DFT results

1. an O vacancy with added S near the interface of amorphous HfO2 on amorphous In2O3, 0.6 Å into the amorphous In2O3 from interface 1: HSE06 hybrid DFT (remark: one site in one model; a lower state of another sort isn't counted; a lower structure may be missing; the passivant doesn't stay bonded at the defect; includes a wider rearrangement of the stack; not checked against measurements) passivation energy referenced to crystalline orthorhombic S₈, negative when exothermic, with EF at mid-gap of amorphous In₂O₃ -3.40 eV, ΔE for passivation by H₂S with H₂ released, negative if exothermic, EF at mid-gap of a-In₂O₃ -2.98 eV
2. an O vacancy with added S near the interface of SiO2 on the polar faces of 4H-SiC, 0.9 Å into the amorphous SiO2 from interface 1, the Si face, (0001), of 4H-SiC against SiO2: r2SCAN meta-GGA (remark: one site in one model; not checked against measurements) passivation reaction energy (negative if exothermic) exchanging atoms with orthorhombic S8 (Fermi level at mid-gap of 4H-SiC) -0.62 eV, passivation reaction energy (negative if exothermic) from H2S, releasing H2 (Fermi level at mid-gap of 4H-SiC) -0.34 eV
3. an N vacancy with added S near the interface of Si3N4 on the polar faces of GaN, 1.2 Å into the amorphous Si3N4 from interface 1, the Ga face, (0001), of GaN against Si3N4: HSE06 hybrid DFT (remark: one site in one model; not checked against measurements) passivation reaction energy (negative if exothermic) exchanging atoms with orthorhombic S8 (Fermi level at mid-gap of GaN) -2.52 eV, passivation reaction energy (negative if exothermic) from H2S, releasing H2 (Fermi level at mid-gap of GaN) -2.10 eV